Simulation summary

MgHgTe2 (P3m1) / MACE-MPA-0 (machine-learned potential) / enthalpy of formation -0.54 eV atom⁻¹
AgCu (P3m1, #156) / vdW-DF-cx (remark: doubtful: it includes the strain energy of another functional's geometry) / enthalpy of formation 0.12 eV atom⁻¹
Te2MoO9 (Cmmm) / LDA (remark: doubtful: it includes the strain energy of another functional's geometry) / enthalpy of formation -1.37 eV atom⁻¹
cubic strontium titanate (Pm-3m, #221) / LDA / enthalpy of formation -3.60 eV atom⁻¹; vs lab value: formation enthalpy = -1672.4 kJ/mol, or -3.4666 eV/atom (298 K)
ordered In<sub>0.5</sub>Al<sub>0.5</sub>As (P-6m2, #187) / PBE+D3(BJ) (remark: doubtful: it includes the strain energy of another functional's geometry) / enthalpy of formation 0.03 eV atom⁻¹
SrPbTi<sub>2</sub>O<sub>6</sub> (Fm-3m, #225) / SevenNet-l3i5 (machine-learned potential) / enthalpy of formation -2.72 eV atom⁻¹
BaSnSTe (Pmm2) / PBEsol / enthalpy of formation -0.99 eV atom⁻¹
RuNiCo (P3m1, #156) / PBE (remark: doubtful: it includes the strain energy of another functional's geometry) / enthalpy of formation 0.16 eV atom⁻¹